compound; space group; case; theory; result
MoS6W2; Cm, monoclinic; 2D sheet, 3-layer; rVV10; calculated bandgap energy 1.06 eV
CoMn; Pm-3m, cubic; -; LDA; "density of states within about 0.2 eV of the Fermi energy 1.064 states/eV per atom; ⟨v_F⟩ 2.656 10⁵ m/s; degree of spin polarisation around E_F 77.80 %; largest single-site spin moment (m_max) 2.523 Bohr magnetons"
(001)-oriented CoCu surface; P2/m, monoclinic; film 18.2 angstroms in thickness; WC; E_vac − E_F 5.00 eV
ordered Hg0.5Zn0.25Cd0.25Te; I-42m, tetragonal; -; SevenNet-l3i5 (machine-learned potential); cell volume per atom 34.8 Å³/atom